* HfZrO4 (Pc), Y–N complex (YZr–NO), polar orthorhombic phase, Hf and Zr in alternate (001) planes, charge +2, on the O site with 2 Hf at 2.04 to 2.13 Å and 1 Zr at 2.17 Å, atom: N with 2 O at 1.47 to 1.48 Å and 2 Hf at 2.11 to 2.27 Å, part of the defect: PBEsol ΔSCF on r2SCAN geometries (remark: such values missed their lab check) core-level N 1s binding-energy shift (relative to N on O's site at charge -1) 5.91 eV
* amorphous ternary oxide containing indium and zinc in a mole ratio of 1 to 2, Zn atom (bonded to 4 O; 2.34 Å from the defect) at an O vacancy (charge +2; the missing O was bonded to 1 In and 3 Zn; nearest metals Zn at 2.1 Å, Zn at 2.3 Å, In at 2.6 Å, Zn at 2.9 Å and Zn at 2.9 Å): LAK on r2SCAN geometries (remark: such values missed their lab check; a learned potential made the glass) quadrupole coupling C_Q of ⁶⁷Zn 21.0 MHz
* MgO, Sc–F complex (ScMg–FO), charge 0, spin 1, about Cs symmetry, nucleus: O with 5 Mg at 2.02 to 2.14 Å and 1 Sc at 2.19 Å, 2.19 Å from the atom with the most spin, mean of 2 alike: r2SCAN on HSE06 geometries (remark: the ground state is unsure; in a test radical the isotropic part was over 25% off the all-electron value) isotropic ¹⁷O hyperfine coupling a -25.1 MHz, axial ¹⁷O hyperfine coupling b (A∥ = a + 2b) -3.19 MHz
* an intermediate of the gas-phase reaction MoH2Cp2 + Si(CH3)(OSiH3)3 → MoH2(CH3)Cp + Si(OSiH3)3(cyclo[CHCHCHCHCH]), singlet, whose only reacting bonds are the old Mo-C and the new Mo-C; second reactant: a molecular model of a methyl; surface modeled: a low-k organosilicate: PW6B95-D3(BJ)//ωB97X-D3(BJ) (remark: not checked against measurements) enthalpy at 298 K relative to the separated reactants 170.1 kJ/mol
* CH3O* → HCHO* + H* on Rh(100): harmonic transition-state theory on optB88-vdW//rev-vdW-DF2 (remark: the same calculation in rev-vdW-DF2 missed its lab check on barriers) log10 of the forward rate constant in s⁻¹ (200 °C) 7.6, log10 of the forward rate constant in s⁻¹ (300 °C) 8.4, log10 of the forward rate constant in s⁻¹ (400 °C) 9.1, log10 of the backward rate constant in s⁻¹ (300 °C, per site at unit coverages) 5.5
* monoclinic ZrO2 (P21/c), Os on Zr's site, charge +3, spin 1/2, about C1 symmetry, nucleus: O with 1 Os at 1.94 Å and 3 Zr at 2.28 to 2.49 Å, 1.94 Å from the atom with the most spin: r2SCAN on HSE06 geometries (remark: in a test radical the isotropic part was over 25% off the all-electron value) isotropic ¹⁷O hyperfine coupling a -11.1 MHz, axial ¹⁷O hyperfine coupling b (A∥ = a + 2b) -15.5 MHz
* near-interface Si DB (three Si back bonds) with extra Cl in Al2O3/Si(001), 0.6 Å deep in Si, interface 2, bottom Si(001)/Al2O3 interface: DFT-HSE06 (remark: one site in one model; shallow levels aren't counted; a lower structure may be missing) stable charge across the gap of Si 0.00 e
* N_O-H complex near the a-Al2O3/a-In3GaZn2O8 interface, 0.1 Å from interface 1 on the amorphous In3GaZn2O8 side: TASK (remark: one site in one model; shallow levels aren't counted; the passivant doesn't stay bonded at the defect; includes a wider rearrangement of the stack; its depth differs with its charge) stable charge with the Fermi level at the VBM of amorphous In3GaZn2O8 5 e, stable charge with the Fermi level at the CBM of amorphous In3GaZn2O8 0.00 e
* step in which adsorbed Co(CO)3(NO) and adsorbed O react to give adsorbed Co(CO)2(NO) and adsorbed CO2 on Co(0001): RPBE//rev-vdW-DF2 (remark: this method puts whole depositions too far uphill; a ligand is bound by another atom than usual) reaction energy (each species adsorbed separately) 0.36 eV
* AlN, Ti–C complex (TiAl–CN), charge +1, spin 1/2, about C3v symmetry, nucleus: C with 1 Ti at 1.97 Å and 3 Al at 1.98 Å, part of the defect and with the most spin: PBEsol on HSE06 geometries isotropic ¹³C hyperfine coupling a 40.8 MHz, axial ¹³C hyperfine coupling b (A∥ = a + 2b) 47.7 MHz, net spin on the atom (in its Voronoi cell) 0.514 electrons
* amorphous ternary oxide containing indium and zinc in a mole ratio of 1 to 3, Zn atom (bonded to 4 O; 3.55 Å from the defect) at an O vacancy with one H 3.4 Å away (charge -1; as H on metal; the missing O was bonded to 4 Zn; the metals nearest to the vacant site are In at 1.8 Å, Zn at 1.9 Å, Zn at 1.9 Å, Zn at 2.7 Å and Zn at 3.1 Å): DFT-r2SCAN (remark: such values missed their lab check; a learned potential made the glass; it may ionize in a larger cell; metals trap two of the electrons, and in HSE06 such forms are almost never as stable as charge +1) quadrupole coupling C_Q of ⁶⁷Zn 25.4 MHz, field-gradient asymmetry η 0.60
* Sn-O scission by H3PO4(aq) in Sn(CH3)(OH)2-OSn(OH)2CH3 (Sn-oxo resist cluster model), with 3 extra explicit water molecules and 1 M etchant, route where the new group first attaches to the metal: r2SCAN-D4/SMD//B3LYP-D4 (remark: this method missed its lab check; no saddle was found, so a constrained structure stands in for it; includes the metal's uptake of water; the metal may hold too few waters; forms with a further bridge, which can be much lower, were left out) Gibbs energy of the second transition state relative to the separated reactants (Sn-O breaks, 25 °C) -32.4 kJ/mol